| Crystal | Space group | System | Functional | Remark | Result |
|---|---|---|---|---|---|
| Hf | P63/mmc | Be on Hf's site | r2SCAN | - | Be site moment, m(Be) 0 μB; Ω_rel -11.4 Å³; nearest Be–Hf separation 3.04 Å |
| substitutional beryllium on an zirconium site in a-Ni50Zr50 | - | site average | r2SCAN | a learned potential made the glass | m_Be 0 μB; d_min(Be–X), X = any neighbouring atom 2.33 Å |